Computed values

trigonal CGe3Si2 [P3m1], Ga on the Si site (site 1 of 2), 1 of 18 replaced | r²SCAN+D3(BJ) | density of states N(E) averaged over approximately EF ± 0.4 eV: 0.069 states/eV per atom
hexagonal InGaO3 [P63/mmc], Re substituting for In, 1 in 8 | HSE06 hybrid DFT (remark: doubtful: the moment doesn't fit the electron count, so bands are partly filled on this k-mesh) | calculated largest energy gap near the Fermi level: 2.043 eV | calculated energy gap between occupied and unoccupied states: 0.000 eV | net spin magnetic moment per cell: 2.5 Bohr magnetons | maximum spin magnetic moment on a single atom: 2.299 Bohr magnetons; vs measured: undoped InGaO3 (β-Ga2O3 type, C2/m): band gap 3.3 eV (approximate)
monoclinic La2O6SnSr [P21/c] | HSE06 hybrid DFT | shortest nearest-neighbor distance: 2.028 Å
Ag8Au2Zn, (001) surface slab, thickness: approx. 12 Å, indexing: ordered cell, substitution: Mg for outermost Ag | HSE06 hybrid DFT | work function Φ: 3.59 eV
tetragonal ordered Ta0.2Nb0.8Mo [P4/mmm], neutral Nb-on-Ta antisite, 40 atoms per supercell | DFT (PBEsol) | density of states N(E) averaged over approximately EF ± 0.4 eV: 0.700 states/eV per atom
monoclinic Al6CuNi3Pt2 [Cm] | r2SCAN meta-GGA | density of states N(E) averaged over approximately EF ± 0.4 eV: 0.300 states/eV per atom
monoclinic PtS6SnTi [Cm], neutral Ti interstitial, 27 atoms per supercell | HLE17 | calculated largest energy gap near the Fermi level: 0.809 eV | calculated energy gap between occupied and unoccupied states: 0.292 eV
(1 1 0)-oriented cubic MoV3 surface [Fm-3m], film 6.4 angstroms in thickness | HISS | density of states N(E) averaged over approximately EF ± 0.2 eV: 0.849 states/eV per atom
monoclinic In3P2Sb [Cm] | r2SCAN meta-GGA | ΔHf: -0.28 eV/atom
monoclinic Ag2Au3In3 [C2/m], Mg on the In site (next to 4 Ag and 6 Au), 1 of 9 replaced | r2SCAN meta-GGA | energy of substitution: -0.73 eV
InGaF6 [P-31c], neutral In-on-Ga antisite, 48-atom cell, from the pure elements | BEEF-vdW (remark: doubtful: it includes the strain energy of another functional's geometry) | E_f: 0.73 eV
(11-20)-oriented rhombohedral zinc germanium nitride surface [R3m], film 4.8 angstroms in thickness | r2SCAN meta-GGA | average distance from each atom to its closest neighbor: 1.824 Å | slab thickness between the outermost nuclei: 3.582 Å | shortest nearest-neighbor distance: 1.741 Å
pyrite-type magnesium peroxide, Rh on the Mg site, 1 of 8 replaced | EV93 | net spin magnetic moment per cell: 0.999 Bohr magnetons | maximum spin magnetic moment on a single atom: 0.519 Bohr magnetons
tetragonal Ag3AlGa2S6 [I-4] | r2SCAN meta-GGA | ΔHf: -0.73 eV/atom
ScZr2Al [P4/mmm], Hf substituting for Zr, 6.25% Hf | r2SCAN meta-GGA | lattice parameter a: 4.372 Å | c-axis lattice parameter: 4.382 Å | mean distance between the dopant and its 12 nearest neighbours: 3.085 Å | lattice volume change on a per-atom basis: -0.189 %
Ta3Nb2V2N7 [P3m1], Sn substituting for Nb (site 1 of 2), 12.5% Sn | r2SCAN meta-GGA (remark: doubtful) | net spin magnetic moment per cell: 0.250 Bohr magnetons | maximum spin magnetic moment on a single atom: 0.038 Bohr magnetons
In4Ga2AlP7 [R3m], neutral Al-on-Ga antisite (site 1 of 2), 42-atom cell, from the pure elements | r2SCAN meta-GGA | E_f: -0.49 eV
trigonal Al5As3BN3 [P3m1], C on the N site (site 1 of 3), 1 of 12 replaced | DFT (PBEsol) (remark: doubtful) | energy of substitution: 1.36 eV
tetragonal Rh3Ti5 [P4/mmm], Hf on the Ti site (site 1 of 3), 1 of 20 replaced | r2SCAN meta-GGA | lattice parameter a: 3.086 Å | c-axis lattice parameter: 12.84 Å | mean distance between the dopant and its 8 nearest neighbours: 2.701 Å | lattice volume change on a per-atom basis: 1.115 %
β-gallium telluride, Sc on the Te site, 1 of 16 replaced | r²SCAN+D3(BJ)-ATM+SOC (remark: doubtful: it includes the strain energy of another functional's geometry) | energy of substitution: 1.92 eV
(1 0 0)-oriented orthorhombic BaSiSr surface [Pnma], film 16.8 angstroms in thickness | BLYP | surface energy γ: 0.35 J m-2
SiGe3O8 [P21212] | DFT (PBEsol) | electron effective mass: 0.49 m_e
In3S4 [I41/amd], Al substituting for In (4-fold site), 1 in 12 | r2SCAN meta-GGA | lattice parameter a: 7.665 Å | c-axis lattice parameter: 11.36 Å | mean distance between the dopant and its 4 nearest neighbours: 2.288 Å | lattice volume change on a per-atom basis: -0.989 %
monoclinic Al2Co2Mo3Pt [Pm], neutral Al-on-Pt antisite, 32-atom supercell, referenced to the pure elements | DFT-LDA (remark: doubtful: it includes the strain energy of another functional's geometry) | E_f: 0.98 eV
orthorhombic Ca3Ge6NiPd2Pt3 [F222] | MACE-MPA-0 (machine-learned potential) | average volume per atom: 18.8 Å^3/atom
6H-BaFeO3, As on the Fe site (site 2 of 2), 1 of 6 replaced | r2SCAN meta-GGA | lattice parameter a: 5.641 Å | c-axis lattice parameter: 13.71 Å | mean distance between the dopant and its 6 nearest neighbours: 1.858 Å | lattice volume change on a per-atom basis: 0.876 %
tetragonal AuCu2S4Sb [I-42m] | DFT (PBEsol) | density of states N(E) averaged over approximately EF ± 0.4 eV: 0.330 states/eV per atom
Mg4As3 [I-43d], neutral Mg vacancy, 56-atom cell | HSE06 hybrid DFT | density of states N(E) averaged over approximately EF ± 0.4 eV: 0.470 states/eV per atom
LaRhP [I41md], (110) surface, 7.2 Å film | optB88-vdW | work function Φ: 3.73 eV
orthorhombic Au3Nb13 [Pmmm], neutral Nb vacancy defect (site 4 of 6), 32-atom simulation cell, Nb-rich chemical potentials | HSE06 hybrid DFT (remark: doubtful: it includes the strain energy of another functional's geometry) | E_f: 3.28 eV
WCuAl [P3112] | EAM (force field) | average volume per atom: 15.5 Å^3/atom
(1 0 0)-oriented tetragonal Cu2Si2Zr surface [I4/mmm], film 9.3 angstroms in thickness | HSE06 hybrid DFT | work function Φ: 4.75 eV